Formula; Space group; Case; Functional; Surface energy [J/m²]
GaGeSe; P-3m1; (10-12) surface; r2SCAN+D4; 0.8